Simulation summary

Au in Fm-3m, cubic, free-standing 5 nm thick (111) film, 21-atomic-layer-thick film; DFT (r2SCAN); Fermi-level DOS per atom 0.274 states/(eV atom)
gas-phase dissociative ionization e⁻ + MnCp(CO)2(PH3) → MnCp(CO)2⁺ + PH3 + 2 e⁻; ωB97M-V//ωB97X-D3(BJ) (remark: not checked against measurements; the double hybrid and the other functionals disagree; a ground state's spin is unsure); thermodynamic threshold (T = 0 K) 7.90 eV